Computed values

HISS run on Si, complex of a Pt substitutional and a Ga substitutional, net spin 0 μB at charge +1 and 1 μB at charge 0 (remark: such values missed their lab check) finished: emission bandwidth at 0 K for electron capture by a center of charge +1 = 0.11 eV, emission linewidth at 0 K for hole capture by the 0 charge state = 0.11 eV
a collision-limit estimate on ωB97M(2)//PBE0-D3(BJ) run on the gas-phase reaction CuCl(CNMe) → CuCl + CNMe, CNMe: methyl isocyanide (remark: not checked against measurements) finished: upper-bound log10 k(p→∞) at 200 °C, with k in s⁻¹ = -9.0, upper-bound log10 k(p→∞) at 300 °C, with k in s⁻¹ = -4.3, upper-bound log10 k(p→∞) at 400 °C, with k in s⁻¹ = -1.1
LAK + Landauer transport run on the bcc Mo(001) / hcp Ru(10-10) junction, listed from the bottom up, matched at 7:6 surface cells, strained by up to 1.5%, each crystal's close-packed rows turned from the last one's by 11° (remark: the same calculation in r2SCAN missed its lab check; an idealized interface; a lower structure may exist) finished: specific resistance (resistance × area) = 1.20 fΩ m², electron reflection coefficient R (mean), bottom Mo side incidence = 57.7 %, mean reflection coefficient for electrons arriving from the top Ru layer = 64.4 %, Landauer conductance per unit area = 0.5066 ×10¹⁵ S/m²
RPBE//rev-vdW-DF2 run on the reaction Ti(N(CH3)2)4* → Ti(CH3NCH2)(N(CH3)2)3* + H* on Si-terminated C54-TiSi2(111) (remark: the barrier may be too low, as DFT didn't follow the whole path; the reactant is unbound in this method, so this means little) finished: forward activation barrier from the adsorbed reactant = 1.37 eV